Computed values

Formula; Space group; System; Theory; Result
CdBeSe2; I-42d; temperature: 300, mass of: Cd, mass: 200.6; Boltzmann equation in r2SCAN, with Cd's mass set to 200.6; "share of the lattice thermal conductivity that is tunnelling between modes at 300 K by the Boltzmann equation in r2SCAN, with one element's mass changed 1.68 %; share of the heat-carrying phonons' scattering that is by four-phonon collisions at 300 K by the Boltzmann equation in r2SCAN, with one element's mass changed 9.8 %; free path beyond which half of the heat is carried at 300 K by the Boltzmann equation in r2SCAN, with one element's mass changed 215.3 nm; lattice thermal conductivity along a at 300 K by the Boltzmann equation in r2SCAN, with one element's mass changed 5.82 W/(m K); lattice thermal conductivity along b at 300 K by the Boltzmann equation in r2SCAN, with one element's mass changed 5.82 W/(m K); lattice thermal conductivity along c at 300 K by the Boltzmann equation in r2SCAN, with one element's mass changed 4.81 W/(m K)"
(103)-oriented Cu5Ag surface; P4/mmm; -; DFT (r2SCAN); surface energy 1.4 J/m²